Computed values

Formula, Space group, System, Method, Result
trirutile CoTa₂O₆, -, (111) surface plane, r2SCAN meta-GGA, specific surface energy 1.27 J m⁻²
Sr2Zn2Al, Immm, compare: elements, RPBE, GGA-RPBE atomic volume 28.20 A^3/atom; E_form (GGA-RPBE) -0.224 eV/atom